Formula & System & Functional & Remark & Shortest bond from adsorbate Co to surface Rh [Å] & Shortest bond from adsorbate C to surface Rh [Å] & Largest change in Co-C bond length on adsorption [Å] & Largest change in C-O bond length on adsorption [Å] & Largest C-C bond length change, adsorbed minus free molecule [Å] \\
\hline
CoCp(CO)2 adsorbed on bare Rh(111) & adsorbed without dissociation, 1.01/nm² & r2SCAN+rVV10 & at best metastable, as a reacted form is lower in r2SCAN+rVV10 & 2.63 & 1.91 & 0.242 & 0.029 & -0.014 \\